Fe$_{2}$Pt$_{3}$Mn (No. 12) by HSE06 (remark: not the ground state) → theoretical band gap 0.00 eV
Cd2PbS2Te (Imm2) by GGA-PBEsol (remark: doubtful: it relaxed to a cell whose proportions differ from the given one's by over 8%) → theoretical band gap 0.83 eV